Calculated properties

hexagonal lanthana, F incorporated on the O sublattice next to a La-site vacancy, charge -3, spin 1/2, on the O site with 4 La at a mean 2.39 Å, about Cs symmetry, nucleus: La with 7 O at 2.31 to 2.72 Å, 3.96 Å from the atom with the most spin, mean of 2 alike; HSE06 hybrid DFT (remark: hardly checked against measurements for such a metal; the orbital term is left out, and may be large; the isotropic part lacks core polarization); ¹³⁹La A-tensor principal component (smallest in magnitude) 16.5 MHz; intermediate-magnitude principal value of the ¹³⁹La hyperfine tensor 17.0 MHz; principal ¹³⁹La hyperfine coupling of largest magnitude 17.6 MHz